1. hexagonal Na$_6$CSe [P$\bar{6}$m2]: DFT (PBEsol) cell length a 4.866 Å, unit-cell parameter c 8.746 Å, density 2.120 g cm⁻³, average nearest-neighbor distance 2.659 Å
2. orthorhombic GaAlNBi [Pmm2]: DFT (PBEsol) (remark: doubtful) mean Fermi velocity ⟨v$_F$⟩ 7.165 10⁵ m/s